Calculated properties

Mn$_2$P$_2$Sr (P$\bar{3}$m1), cell parameters taken from CaMn$_2$P$_2$ by PET-OMat-S (machine-learned potential) → minimum optical phonon frequency ω$_{min}$ at the Γ point (imaginary modes negative) 155.0 cm⁻¹